With r²SCAN+rVV10//rev-vdW-DF2, we obtain for the reaction RhCp(CO)2* → RhCp(CO)* + CO* on Rh(211) precovered with 7.3 CO per nm² (1.78 nm² cell) (remark: the same calculation in rev-vdW-DF2 missed its lab check on clean surfaces' barriers; the slab's lower magnetic state isn't used) an activation barrier relative to the adsorbed reactant of 0.16 eV, a transition-state energy relative to the gas-phase reactant of -3.95 eV and a TS energy shift, covered minus clean surface, gas-referenced of 1.24 eV.